Simulation summary

orthorhombic B4MoV2 (Immm, #71), C_B (9-fold site), substituted fraction x = 1/20 / HSE06 hybrid DFT / substitutional energy: 1.96 eV
orthorhombic Cl9Cs5Nb2S4 (Immm, #71), Ti_Nb, substituted fraction x = 1/4 / WC (remark: doubtful: it includes the strain energy of another functional's geometry) / substitutional energy: -0.34 eV
hexagonal B2Ta, Se_B, substituted fraction x = 1/16 / DFT (PBEsol) / substitutional energy: 7.81 eV
ZrTiTe4 (P2/m), Ni substituting for Ti, 1 in 4 / r2SCAN meta-GGA (remark: doubtful: it includes the strain energy of another functional's geometry) / substitutional energy: 2.80 eV
rhombohedral AlAs6Ga7P2 (R3m, #160), In_Ga (site 4 of 7), substituted fraction x = 1/21 / r2SCAN meta-GGA / substitutional energy: 0.20 eV
tetragonal Ga5IrZr (P4/mmm, #123), Ge_Ga (12-fold site), substituted fraction x = 1/20 / optB88-vdW (remark: doubtful: it includes the strain energy of another functional's geometry) / substitutional energy: 0.62 eV
ScGe2 (Cmcm), As substituting for Ge (next to 2 Ge and 6 Sc), 1 in 36 / AM05 (remark: doubtful: it includes the strain energy of another functional's geometry) / substitutional energy: -0.51 eV
orthorhombic Nb5Si3 (Fmmm, #69), Zn_Nb (site 3 of 3), substituted fraction x = 1/20 / HSE06 hybrid DFT (remark: doubtful: it includes the strain energy of another functional's geometry) / substitutional energy: 2.31 eV
Sr2CuO3 (Immm), Si substituting for Cu, 1 in 5 / r2SCAN+SOC (remark: doubtful: it includes the strain energy of another functional's geometry) / substitutional energy: -2.63 eV
tetragonal Cu2GeTe4Zn (I-4, #82), Mn_Zn, substituted fraction x = 1/4 / r2SCAN+rVV10 / substitutional energy: 0.04 eV
orthorhombic GaIrY (Pnma, #62), Sc_Y, substituted fraction x = 1/8 / HSE06 hybrid DFT / substitutional energy: 0.10 eV
β-CuPd, Re_Pd, substituted fraction x = 1/16 / r2SCAN meta-GGA / substitutional energy: 2.22 eV
hexagonal BiIn (P-6m2, #187), Hg_In, substituted fraction x = 1/18 / HSE06 hybrid DFT (remark: doubtful) / substitutional energy: -0.09 eV
orthorhombic ordered Zr0.75Ti0.25O2 (Fmm2, #42), Hf_Zr (4-fold site), substituted fraction x = 1/6 / r2SCAN meta-GGA (remark: doubtful) / substitutional energy: -0.30 eV
Ti8Al (I4/mmm), Ta substituting for Ti (next to 2 Al and 10 Ti), 1 in 24 / r2SCAN+SOC (remark: doubtful: it includes the strain energy of another functional's geometry) / substitutional energy: 0.13 eV
monoclinic Ag2HgSSe3Sn (Cm, #8), Ga_Hg, substituted fraction x = 1/4 / TPSS (remark: doubtful: it includes the strain energy of another functional's geometry) / substitutional energy: -0.59 eV